1. monoclinic Li₂TeIBr₅ (Cm), +2% uniaxial strain along [100]: ωB97X computed direct gap E_g,dir 6.688 eV
2. orthorhombic YPd₃Au₂ (Cmmm): HSE06 mean density of states in a window of roughly ±0.4 eV centred on E_F 0.357 states/eV per atom
3. orthorhombic ordered Ge₀.₅Si₀.₅O₂ (Cmmm): PBEsol on HSE06 bands with spin–orbit coupling direction-averaged μ_e at 300 K 349.1 cm² V⁻¹ s⁻¹, electron mobility (strain-plane average, 300 K) 372.0 cm² V⁻¹ s⁻¹, μ_e at 300 K (⊥ strained plane) 303.4 cm² V⁻¹ s⁻¹
4. trigonal Ta₂Si₃C₅ (P3m1): LDA mean density of states in a window of roughly ±0.2 eV centred on E_F 0.311 states/eV per atom
5. orthorhombic In₂BAs₂Sb (Imm2): GGA-PBEsol K_0 65 GPa
6. θ-Al2O3 (C2/m), +2% biaxial strain in the (001) plane, other dimensions held: r²SCAN energy relative to the unstrained structure 11.03 meV atom⁻¹, mean in-plane stress σ_∥ (positive = tensile) 9.137 GPa
7. sinoite (disilicon dinitride oxide), +3.38% shear strain between [001] and [100]: HSE06 computed VBM–CBM gap 6.6 eV
8. rhombohedral FrKBr₂ (R-3m), on the lattice of FrKI2: GGA-PBEsol lowest q = 0 optical phonon frequency ν_opt (minus sign if imaginary) 32.59 cm⁻¹
9. monoclinic SrBiBS₄ (C2/m), +2.4% biaxial strain in the (100) plane: HSE06 computed VBM–CBM gap 2.7 eV
10. rhombohedral Pb₃SnS₄ (R-3m), +2.4% biaxial strain in the (0001) plane, other dimensions held: r²SCAN (remark: without LO-TO splitting) highest phonon wavenumber at q = 0 (without LO–TO splitting) 223 cm⁻¹
11. tetragonal VNi (P4/mmm): HSE06 (remark: without LO-TO splitting) highest phonon wavenumber at q = 0 (without LO–TO splitting) 293 cm⁻¹
12. Hf3Se2 (I4/mmm): rVV10 mean atomic volume 22 Å³/atom